We ran PBE+D3(BJ) on a neutral interstitial oxygen atom (O$_\text{i}$) in MoW$_{3}$Se$_{8}$ (Pmm2) (24-site supercell) and found that its theoretical maximum bandgap in the neighbourhood of the Fermi energy is 0.400 eV and its theoretical HOMO-LUMO gap is 0.400 eV.
We ran HSE06@PBE on the (11$\bar{2}$0) surface plane of Pb$_{2}$SSe (R$\bar{3}$m) (8.5-Å-thick slab) and found that its conduction band minimum below the vacuum level is 3.3 eV.
When Al3GaP2As2 (Fmm2) is calculated with PET-MAD-S 1.6+D3(BJ) (machine-learned potential), the E$_{form}$ is -0.6 eV atom⁻¹.
When the (010) surface plane of ScMgGe$_{2}$ (Amm2) (4.0-Å-thick slab) is calculated with DFT-PBE, the density of electronic states g(E) within roughly 0.2 eV on either side of the Fermi level is 0.784 states/eV per atom.
We ran PW91 on a (111) slab of Ag (with a thickness of about 12 Å) and found that its theoretical energy gap is 0.0 eV.
We ran DFT-PBEsol on TiSi (Cmmm) and found that its density of electronic states g(E) within roughly 0.2 eV on either side of the Fermi level is 0.568 states/eV per atom.
When the (11$\bar{2}$0) surface plane of ZrLu$_{2}$Ba (P$\bar{6}$m2) (5.2-Å-thick slab) is calculated with DFT-PBEsol, the average nearest-neighbour interatomic distance is 3.240 Å, the film thickness measured between the outermost atomic centers is 5.169 Å and the minimum nearest-neighbour distance is 2.885 Å.
We ran revPBE on the (110) surface plane of CsCl-type AlRu (12.5-Å-thick slab) and found that its density of electronic states g(E) within roughly 0.2 eV on either side of the Fermi level is 0.891 states/eV per atom.
We ran DFT-PBE on a scandium-on-niobium substitution (ScNb) in WNbS$_{4}$ (P$\bar{6}$m2) (25% Sc-doped) (remark: doubtful: the average over energy may be far from the value at the Fermi level itself, and can even change the other way) and found that its density of electronic states g(E) within roughly 0.4 eV on either side of the Fermi level is 0.272 states/eV per atom.
When the neutral indium vacancy (VIn) in Ga$_{3}$In$_{2}$Sb$_{5}$ (C2) (30-atom host supercell, chemical potentials taken from the elemental phases) is calculated with PET-MAD-S 1.6 (machine-learned potential), the E$_{f}$ is 2.5 eV.
We ran r2SCAN+D3(BJ)-ATM on the neutral molybdenum vacancy (VMo) in MoTi (Cmmm) (Ti-rich limit, 32-atom supercell) (remark: doubtful: it includes the strain energy of another functional's geometry) and found that its E$_{f}$ is 3.0 eV.
We ran DFT-PBE on Al$_{4}$CuRu (I422) (remark: doubtful: the cell is unstable against strain in DFT) and found that its elastic stiffness c11 is 125.7 GPa, its elastic stiffness c12 is 144.0 GPa, its elastic stiffness c13 is 56.87 GPa, its elastic stiffness c33 is 157.8 GPa and its elastic stiffness c44 is 37.88 GPa.